Computed values

α-oxygen (O), initial structure: C2/m by rVV10 -> net moment 1.00 μB per atom
CoNi₂Zn (space group P4/mmm) by LDA -> net moment 0.56 μB per atom
LaFeO3 (space group P4mm) by r2SCAN+rVV10 -> net moment 0.00 μB per atom [measured: LaFeO3 (orthorhombic perovskite, Pnma): saturation moment per atom = 0.0088 μB (single crystal, in a saturating field, weak ferromagnetic moment of canted antiferromagnet)]
U₂Co₃Si (space group P6₃/mmc) by PBEsol -> net moment 0.04 μB per atom
Fe₅Ga₂Si (space group I4/mmm), (001)-plane biaxial strain: -0.75% by r²SCAN -> net moment 1.17 μB per atom
Mg₂MnWO₆ (space group P2₁/c), ferromagnetic (001) planes stacked antiferromagnetically by PBEsol+SOC -> net moment 0.00 μB per atom
MgLa2FeO6 (space group C2/m), at 6 GPa by HSE06 -> net moment 0.20 μB per atom
Ru₆Co (space group R-3m), at 1.5 GPa by PBEsol -> net moment 0.15 μB per atom
Mn₆ZnSnN₂ (space group P4/mmm) by PBEsol -> net moment 0.60 μB per atom
FeAg12In3 (space group P4/mmm) by mBEEF -> net moment 0.19 μB per atom
Fe₇Sn (space group I4/mmm) by r²SCAN -> net moment 2.22 μB per atom
NiTa2O6 (space group P42/mnm) by PBEsol+SOC -> net moment 0.22 μB per atom